Computed values

## aluminium nitride (P63mc, No. 186), periodically ordered alloy containing 1 Fe_Al per 8 Al lattice sites, WZ structure, P3m1 Al7FeN8 cell, charge state q = 0, tension ∥ [0001], other σ_ij = 0
r²SCAN results
remark: on a k-mesh that may miss the band edges
calculated band gap at 12.5% tensile strain (highest occupied to lowest unoccupied level, zero if the solute adds carriers): 1.42 eV
calculated band gap at 15% tensile strain (highest occupied to lowest unoccupied level, zero if the solute adds carriers): 1.38 eV
calculated band gap at 17.5% tensile strain (highest occupied to lowest unoccupied level, zero if the solute adds carriers): 1.35 eV

## Si(111), with one H on each top Si atom, etch step (*Si)GeI3 + HF(g) → *SiH + GeI3F(g) (HF breaking the last Ge-Si back bond), 1.15 nm² cell
r²SCAN+rVV10 results
remark: not checked against measurements
energy of adsorption before the reaction step (negative if bound): -0.27 eV
energy of the separated products relative to the separated reactants: 0.16 eV
reaction energy from the separated reactants to the adsorbed products, before desorption: -0.16 eV
desorption energy of the gaseous reaction product: 0.32 eV

## pair of neutral Si and Ta atoms in vacuum, b = 0 trajectory on the lowest electronic state found, as a function of relative translational energy
scalar-relativistic MP2 results
remark: not checked against measurements; lacks spin-orbit coupling, which matters here
distance of closest approach at 10 eV: 1.522 Å
distance of closest approach at 30 eV: 1.298 Å
distance of closest approach at 100 eV: 1.035 Å

## gaseous CH2CNH, partial pressure 10 Pa in 100 Pa of N2
unimolecular rate theory on PBE0-D3(BJ) results
remark: the same calculation in ωB97M-V missed its lab check on main-group rates; faster routes may be missing
lg(k_upper / s⁻¹) at 100 °C, one-step unimolecular decomposition, sum over channels: -26.2
lg(k_upper / s⁻¹) at 200 °C, one-step unimolecular decomposition, sum over channels: -17.8
lg(k_upper / s⁻¹) at 300 °C, one-step unimolecular decomposition, sum over channels: -12.4
lg(k_upper / s⁻¹) at 400 °C, one-step unimolecular decomposition, sum over channels: -8.6
temperature at which the upper bound on the total single-step unimolecular decomposition rate constant reaches 0.01 s⁻¹: 715 °C

## amorphous In-Ga-Zn oxide (In:Ga:Zn = 1:1:2), Ga atom (bonded to 4 O; 3.62 Å from the defect) at interstitial H (charge +1; as a hydroxyl; nearest metals Ga at 2.4 Å, Zn at 2.5 Å, Ga at 3.2 Å, In at 3.3 Å and In at 3.6 Å)
r²SCAN results
remark: not checked against measurements; a learned potential made the glass; without the cell's charged background, about 0.2 eV higher per unit of positive charge; with the core hole its sign may differ
Ga 1s BE shift (initial state only) vs. mean Ga BE of the defect-free film: 0.30 eV
initial-state chemical shift of the Ga 1s XPS binding energy from the same atom's defect-free value: 0.02 eV

## the reaction O2* → 2 O* on Si-terminated hexagonal MoSi2(10-11)
rev-vdW-DF2 results
remark: not checked against measurements
reaction energy for separately adsorbed reactants and products: -4.03 eV

## 4H-SiC(11-20) with H on all other sites, reaction SiH3* → SiH2* + H* (decomposition of an adsorbed fragment; the group's H moves to a surface C atom that is bonded to its site) at two bonded surface atoms (Si-SiH3 and bare C), 1.07 nm² simulation cell
r²SCAN+rVV10 results
product-state bond length of the newly formed H–C bond: 1.10 Å

## amorphous Si3N4 film surface with NH2 and NH site densities of 4.3 and 4.3 nm⁻², respectively, reaction N-H* + MoO2Cl2 → N-MoO2Cl* + HCl at a full inhibitor layer of benzotriazole (bound by benzotriazole + NH2* → C6H4N3* + NH3; 3.4 per nm²), 1.16 nm² periodic slab model
r²SCAN+rVV10 results
remark: not checked against measurements; its edge-sharing tetrahedra may be unusually reactive; one patch of a glass that a learned potential made; other bonds change too; the by-product is still bonded; the slab has a lower form
energy change on going from the separated reactants to an intermediate that retains the by-product: -0.22 eV

## amorphous In-Zn oxide (In:Zn = 1:1), In atom (bonded to 6 O at 2.11 to 2.46 Å), defect-free, quenched sample 3
HSE06 on r²SCAN geometries results
remark: such values missed their lab check, which had only other elements; a learned potential made the glass
nuclear quadrupole interaction constant C_Q(¹¹⁵In): 233 MHz

## gaseous RuF2Cl⁺, quintet, cation of: chlorodifluororuthenium
ωB97M-V//ωB97X-D3(BJ) results
remark: the singlet is spin-contaminated, so the true gap may differ much; a ground state's spin is unsure
E(singlet) − E(quintet): 0.40 eV

## clean AlAs(110), reaction In (adatom) + Al (top layer) → In (top layer) + Al (adatom) (an adatom's exchange into the top layer), 1.36 nm² cell
rev-vdW-DF2//r²SCAN+rVV10 results
remark: not checked against measurements
reaction barrier: 1.52 eV
reverse activation barrier E_a(rev): 0.47 eV

## gaseous SnCl(NH2)2, name: diamidochlorotin
ωB97M-V//ωB97X-D3(BJ) results
energy change of the cation on relaxation from the neutral geometry: -0.95 eV
ΔE_relax (anion, neutral geometry → anion geometry): -0.83 eV

## fourth transition state in the aqueous cleavage of the Si-O bond of SiF2-O in the ring SiF2O(SiH2O)4 (a cluster model of SiO2) by acid hydrolysis with H3O⁺, 3 further explicit waters, etchant at 1 mol/L, associative path; at this point: Si-O breaks
B3LYP-D4/C-PCM results
Si–O distance to the leaving group: 2.308 Å
imaginary frequency magnitude: 132 1/cm

## reaction BCl3(g) + e⁻ → BCl2(g) + Cl⁻(g)
CCSD(T)//ωB97X-D3(BJ) results
remark: not checked against measurements
thermochemical reaction threshold ΔE(0 K): 1.52 eV

## TaI4 adsorbed on N-terminated ε-TaN(10-11)
RPBE//rev-vdW-DF2 results
remark: the same calculation in rev-vdW-DF2 missed its lab check on binding energies; some starts fell apart, so it may be short-lived
adsorption free energy in the harmonic approximation at 200 °C and 10 Pa: -1.90 eV
adsorption free energy in the harmonic approximation at 300 °C and 10 Pa: -1.61 eV
adsorption free energy in the harmonic approximation at 400 °C and 10 Pa: -1.32 eV

## bcc Mo(110) / 3 atomic planes of Ta-terminated rock-salt TaN(111) / fcc Cu(111) junction, written from the bottom layer up, lattice-matched with 10:9:12 surface cells, strains up to 3.8%, close-packed rows misoriented by 0° at the lower interface and 29° at the upper
r²SCAN results
remark: this method missed its lab check; an idealized interface
interfacial work of adhesion between TaN and the underlying Mo: 6.01 J m⁻²
W_a of the upper Cu/TaN interface: 3.96 J m⁻²

## freestanding (0001)-oriented α-Al2O3 (corundum structure, R-3c) film 8 cation layers thick, top and bottom surfaces each with 2 HF added per 20 Å², Miller indices of the 4.8 × 4.8 × 13.0 Å cell
r²SCAN+rVV10 results
remark: not checked against measurements; the lowest empty level may be a vacuum state; sensitive to the arrangement of H; the k-mesh can miss a band edge
electron affinity χ on the side with the higher vacuum level: 2.00 eV
EA (lower-vacuum-level face): 0.51 eV
calculated band gap E_g (counting any surface states): 5.3 eV

## TiO2 (rutile phase, 8-f.u. supercell, 1 Ti replaced with Te), stress-free, space group C2/m, the ideal rutile cell's axes a ≤ b
LDA results
remark: the same calculation in PBEsol on the r2SCAN+rVV10 structure missed its lab check; the gap is narrow, which makes responses unsure
ε_∞ along a: 8.48
optical dielectric constant along the b axis: 8.48
ε_∞ (E ∥ c): 10.66

## slab model of the orthorhombic Pca21 HfO2 (110) surface (free-standing, 8 cation layers), c-axis polarization, 3 HCl added to each side of the slab, in-plane cell area 36 Å²
r²SCAN+rVV10 results
remark: not checked against measurements
in-plane surface stress τ in the direction of the 5.04 Å cell vector (positive in tension): -2.74 N/m
surface stress component perpendicular to the 5.04 Å axis (positive in tension): -2.01 N/m
magnitude of the surface stress f_xy (x along the 5.04 Å cell edge): 0.30 N/m

## gas-phase ion-pair formation e⁻ + Sn(O)Me → SnMe⁺ + O⁻ + e⁻
PBE0-D3(BJ)//ωB97X-D3(BJ) results
remark: not checked against measurements
thermochemical reaction threshold ΔE(0 K): 9.06 eV

## gas-phase dissociation B(vinyl)⁻ → B⁻ + C2H3
ωB97M-V//ωB97X-D3(BJ) results
remark: not checked against measurements
ΔE of dissociation at 0 K: 4.64 eV

## anatase titania, substitutional Fe impurity at the Ti site, charge +2, spin 2, about Cs symmetry, nucleus: O with 1 Fe at 1.83 Å and 2 Ti at 2.04 to 2.06 Å, 1.83 Å from the atom with the most spin, mean of 2 alike
PBEsol on HSE06 geometries results
remark: a lower, rearranged state exists
¹⁷O Fermi contact term: -4.73 MHz
¹⁷O anisotropic hfi parameter (A∥ − a)/2: -6.84 MHz
¹⁷O quadrupole coupling constant: -4.09 MHz
net unpaired spin inside the atomic Voronoi polyhedron: 0.228 electrons

## TiN(111) with θ(O) = 1 at the next N sites and θ(H) = 1/3 on top of the O, reaction O-H* + HfCp2Me2 → O-Hf(C5H5)Me2* + CpH (HfCp2Me2 = bis(cyclopentadienyl)dimethylhafnium), 0.93 nm² periodic slab model
rev-vdW-DF2//r²SCAN+rVV10 results
remark: r2SCAN+rVV10 missed its lab check on barriers; a lower path may exist; a structure isn't fully relaxed; crowded by its periodic images; the path was followed in a higher electronic state; the saddle may be that of another motion
E_a from the adsorbed state: 1.69 eV
apparent barrier (transition state vs. separated reactants): 0.83 eV

## gas-phase oxidative addition Ir(EtCp) + CH3OH → IrH(CH3O)(EtCp)
ωB97X-D3(BJ) results
entropy of activation at 298 K and 1 bar relative to the separated reactants on the triplet path: -170.6 J/(mol K)
ΔZPE‡ relative to separated reactants (triplet path): -6.9 kJ/mol

## gaseous SiBr2, name: dibromosilylene
ωB97X-D3(BJ) results
harmonic vibrational frequency of mode 1 of 3 (ascending order): 129 1/cm
harmonic vibrational frequency of mode 2 of 3 (ascending order): 424 1/cm
harmonic vibrational frequency of mode 3 of 3 (ascending order): 426 1/cm

## clean (0001) facet of Ru, reaction RuCpEt(CO)2 → Ru(C5H5)Et(CO)* + CO* (RuCpEt(CO)2 = dicarbonyl(cyclopentadienyl)(ethyl)ruthenium), 1.01 nm² periodic slab model
optB88-vdW//r²SCAN+rVV10 results
remark: r2SCAN+rVV10 missed its lab check on barriers
E_a from the adsorbed state: -0.01 eV
apparent barrier (transition state vs. separated reactants): -2.56 eV

## the gas-phase reaction InMe2(SMe) → InMe2 + SMe
a collision-limit estimate on CCSD(T)//PBE0-D3(BJ) results
remark: not checked against measurements
upper bound on log10(k∞/s⁻¹) at 200 °C: -15.4
upper bound on log10(k∞/s⁻¹) at 300 °C: -9.5
upper bound on log10(k∞/s⁻¹) at 400 °C: -5.3

## amorphous InGaZnO4 with a low mass density of 5.53 g cm⁻³, O atom (bonded to 1 Ga and 3 Zn; 3.80 Å from the defect) at an O vacancy (charge 0; the missing O was bonded to 1 In, 1 Ga and 1 Zn; nearest metals Zn at 2.2 Å, In at 2.2 Å, Ga at 2.6 Å, Zn at 3.2 Å and Zn at 3.3 Å)
LAK on r²SCAN geometries results
remark: such values missed their lab check; a learned potential made the glass; it may ionize in a larger cell
¹⁷O quadrupolar coupling constant C_Q: 1.41 MHz

## 5-layer stack of WSe2 in AbA CaC BcB CaC AcA stacking, stacking order: bottom → top, anions: uppercase
HSE06 on r²SCAN+rVV10 geometries results
remark: not checked against measurements
E_VBM(Γ) − E_vac (top side): -5.253 eV
fraction of the VBM state localized on layer 1 from the bottom: 9 %
fraction of the VBM state localized on layer 2 from the bottom: 29 %
fraction of the VBM state localized on layer 3 from the bottom: 33 %
fraction of the VBM state localized on layer 4 from the bottom: 24 %
fraction of the VBM state localized on layer 5 from the bottom: 6 %

## gaseous Ru(MeCp), name: (methylcyclopentadienyl)ruthenium
ωB97M-V//ωB97X-D3(BJ) results
remark: a ground state's spin is unsure
proportion of Ru 5s character in the extra electron's orbital in the optimised anion structure: 79 %
proportion of the additional electron's orbital in the relaxed negative ion not described by the free atoms' occupied shells: 16 %
rms radius of the added electron's orbital at the anion equilibrium geometry: 2.8 Å

## perovskite CaTiO3 with 2 Nb for Ti and 1 Ca vacancy in 8 formula units, lowest arrangement found, stress-free, space group P1
HSE06 on r²SCAN+rVV10 geometries results
remark: not checked against measurements
calculated band gap E_g: 3.9 eV

## amorphous SiO2 surface with an OH density of 4.1 nm⁻², (1-ethyl-1,4-cyclohexadiene)(ethylbenzene)ruthenium adsorbed on a full inhibitor layer of butylphosphonic acid (bound by BuPO3H2 + OH* → PC4H10O3* + H2O; 3.4 per nm²), 1.45 nm² periodic slab model
transition-state theory on optB88-vdW//r²SCAN+rVV10 results
remark: not checked against measurements; one patch of a glass that a learned potential made; the slab has a lower form; with estimated vibrations
Arrhenius E_a for molecular desorption at 250 °C: 1.01 eV
log10 of the rate constant for non-dissociative desorption in s⁻¹ at 150 °C: 7.0
log10 of the rate constant for non-dissociative desorption in s⁻¹ at 250 °C: 9.4
log10 of the rate constant for non-dissociative desorption in s⁻¹ at 350 °C: 10.9